- N-for-O substitution in amorphous In-Ga oxide with 1 In to every 1 Ga, at an O site originally bonded to Ga at 1.90 Å, Ga at 1.92 Å, In at 2.24 Å: HISS (remark: a learned potential made the glass; not checked against measurements, and a related check on crystals missed; a single hole may be bound too weakly; one site in one model; may include the glass's own relaxation; includes a lasting rearrangement of the glass) donor level (1+/0) below E_c 0.88 eV, donor level (1+/0) above E_v 2.73 eV
- interstitial oxygen in amorphous indium gallium oxide (In:Ga = 1:2), at a site where it rests at charge 0 as a peroxide ion, with O bonded to Ga at 1.83 Å, In at 2.26 Å, and O bonded to In at 2.14 Å, In at 2.45 Å: DD-PBE0 (remark: a learned potential made the glass; not checked against measurements, and a related check on crystals missed; one site in one model; includes a lasting rearrangement of the glass) transition level (0/2-) below E_c 1.62 eV, transition level (0/2-) above E_v 2.23 eV
- N on O's site in amorphous Ga-Zn oxide (Ga:Zn = 5:1), at an O site originally bonded to Ga at 1.80 Å, Ga at 1.83 Å, Zn at 2.03 Å: hybrid DFT (HSE06) (remark: a learned potential made the glass; not checked against measurements, and a related check on crystals missed; the RPA puts such levels lower in energy; one site in one model) transition level (1+/1-) below E_c 1.46 eV
- chlorine substituting for oxygen in amorphous InGaZnO4, at an O site originally bonded to Zn at 1.91 Å, In at 2.16 Å, In at 2.16 Å, In at 2.29 Å: hybrid DFT (HSE06) (remark: a learned potential made the glass; not checked against measurements; one site in one model) transition level (1+/1-) below E_c -0.88 eV